{"compound": "Sr4Ti4O11", "space_group": "Amm2", "method": "r2SCAN", "V/N [Å³/atom]": 12.6}
{"compound": "Sr9O7", "space_group": "P-3m1", "method": "r²SCAN+rVV10", "G [GPa]": 22, "modulus of elasticity in tension [GPa]": 59}
{"compound": "hexagonal NbMgB4", "space_group": "No. 191", "system": "spin-orbit: if heavy", "method": "linear response in r²SCAN", "dimensionless e-ph coupling constant": 0.57}
{"compound": "trigonal Ti4AlSc2Ge2N10", "space_group": "No. 164", "method": "r2SCAN", "V/N [Å³/atom]": 10.4}
{"compound": "Sc2HfC2", "space_group": "P-3m1", "method": "r²SCAN+D4", "theoretical density [g/cc]": 6.25, "decomposition energy ΔE_d (compound minus competing phases) [meV/atom]": -16, "DOS at E_F [per eV per atom]": 0.25}
{"compound": "monoclinic Ag2Te17", "space_group": "No. 5", "system": "temperature: 600, bands: hse06, carriers: electrons, doping: 19", "method": "strained cells' stresses (r²SCAN+rVV10)", "longitudinal elastic modulus (AMSET input) [GPa]": 46}
{"compound": "ThTeSe2", "space_group": "Pm", "method": "HSE06 with spin-orbit coupling where it matters, over all directions", "average electron effective mass [m_0]": 0.26}
{"compound": "tetragonal Cd3Cs2Te4", "space_group": "No. 132", "method": "r²SCAN+rVV10", "G [GPa]": 11, "modulus of elasticity in tension [GPa]": 28}